{"formula": "Si_Al substitution at the CSL Σ9 (221)[11̄0] symmetric tilt boundary in RuAl (CsCl structure)", "case": "0.80 nm² per solute atom", "xc": "r2SCAN", "remark": "not checked against measurements", "segregation energy from a substitutional site in bulk RuAl (negative if bound) (most stable site) [eV]": -0.32}